Calculated properties

Task: estimate the LDA result for Ta<sub>3</sub>Mo [Immm].
Answer: average DOS within approximately ±0.2 eV of the Fermi level 0.946 states/eV per atom and average band velocity magnitude at E<sub>F</sub> 4.675 10⁵ m/s

Q: What does rMS-RPBEl give for ZrAuCuZn [F-43m]?
A: The average DOS within approximately ±0.2 eV of the Fermi level is 0.352 states/eV per atom and the average band velocity magnitude at E<sub>F</sub> is 5.599 10⁵ m/s.